[DFT (r2SCAN)] C15 CaIr2 (Fd-3m): sizes of spin moments (with spin-orbit coupling, Ir) = 0.10 μB, net spin moment (with spin-orbit coupling) = 0.19 μB per formula unit
[r2SCAN+rVV10] KLaS2 (R-3m): bulk over shear modulus = 1.64, longitudinal sound speed = 4.68 km/s, transverse sound speed = 2.71 km/s, mean sound speed = 3.01 km/s, Debye temperature = 293 K, minimum lattice thermal conductivity = 0.60 W/(m K)
[DFT (r2SCAN)] KCe2PaO6(O2) (P2/m): volume = 14.4 Å³/atom
[r2SCAN+U] MgTi2O4 (P1): energy above hull = 23 meV/atom, density = 3.91 g/cm³ [measured: MgTi2O4 (spinel, Fd-3m): density = 4.05 g/cm³ (pycnometry)]